DFT (r2SCAN) run on defect complex of W_Ga and H near the interface of amorphous Al2O3 on amorphous InGa3Zn2O8, distance from interface 1 into the amorphous InGa3Zn2O8: 6.4 Å (remark: one site in one model; the glass itself may hold the carrier; includes a wider rearrangement of the stack; an unsure charge correction; not checked against measurements) finished: E(+4/+3) − E_V, with E_V of amorphous InGa3Zn2O8 = 1.71 eV